DFT results

α-SnO, substitutional aluminum impurity at the tin site by HSE06 (remark: this method missed its lab check) -> upper limit of the stable charge-state range 1 e, lowest stable charge state 0.00 e
amorphous InGaZnO4, O atom (bonded to 1 In, 1 Ga and 1 Zn; 2.92 Å from the defect) at an O vacancy holding one H (charge -1; as H on metal; the missing O was bonded to 2 In and 1 Zn; nearest metals In at 1.9 Å, Zn at 2.2 Å, In at 2.2 Å, Ga at 3.3 Å and Ga at 3.6 Å) by r2SCAN (remark: not checked against measurements; a learned potential made the glass; it may ionize in a larger cell; metals trap two of the electrons, and in HSE06 such forms are almost never as stable as charge +1; includes a lasting rearrangement of the glass; without the cell's charged background, about 0.2 eV higher per unit of positive charge; with the core hole its sign may differ) -> initial-state chemical shift of the O 1s binding energy from its mean in the defect-free film -0.32 eV, initial-state O 1s core-level binding energy shift relative to the same atom in the defect-free structure 0.17 eV
HF on non-crystalline Si₃N₄ with surface densities of 4.3 F and 4.3 NH per nm², adsorbed as the whole molecule, 0.86 per square nanometre by r2SCAN+rVV10 (remark: one small patch, and a learned potential made the glass; the surface is metastable, as it has a lower form) -> shortest H···N hydrogen-bond distance (adsorbate F-H donor) 1.68 Å, largest F-H bond length change, adsorbed minus free molecule 0.047 Å
CH3 adsorbed on TiN(111), with a full layer of NH in the places of the next N, coverage 1.08 per nm², reacted: CH4 (with H from the surface, unbound) by RPBE (remark: not checked against measurements; an idealized termination; other products may be lower) -> adsorption energy with surface reaction, referenced to the gas-phase molecule (exothermic negative) -1.94 eV
non-crystalline SiO₂ of normal mass density from a bond-switching simulation, reaction Si-O + H2O → Si-OH + H-O of one molecule with one Si-O bond, lowest value found among bonds of this type by r2SCAN on r2SCAN+rVV10 geometries (remark: the same calculation in r2SCAN+rVV10 missed its lab check on reaction energies; the glass is a bond-switching model) -> ΔrE relative to the infinitely separated molecule and glass, negative if exoergic -0.78 eV
Si (space group Fd-3m), ordered alloy with Sn on 1 of 16 Si sites, neutral Si15Sn cell of symmetry F-43m, in shear on (111) along [11-2], other stresses relaxed by r2SCAN -> d(Si–Sn) of the most stretched bond at shear strain γ = 38.5% 2.640 Å, d(Si–Sn) of the most stretched bond at shear strain γ = 40.2% 2.658 Å, d(Si–Sn) of the most stretched bond at shear strain γ = 42% 2.686 Å
silicon-doped tetragonal HfO₂ (P42/nmc) at 12.5% cation substitution, dopants stacked in consecutive adjacent cation planes normal to the polar structure's c axis, Hf₂₈Si₄O₆₄ supercell, cell shape and volume relaxed to zero stress by PBEsol (remark: not checked against measurements; the tetragonal cell is distorted, and is tetragonal only on average) -> mean high-frequency relative permittivity 4.94
ZB InAs, substitutional erbium impurity at the indium site by HSE06 (remark: this method missed its lab check) -> stable dopant charge state q (the only one) 0.00 e